Computed values

1. Cd2SSe (P4/mmm), at 2 GPa: r²SCAN (remark: doubtful) N(E) within ~0.2 eV of EF 0.021 states/eV per atom
2. NbO3Pb (Pm-3m, no. 221): PW91 N(E) within ~0.2 eV of EF 0.379 states/eV per atom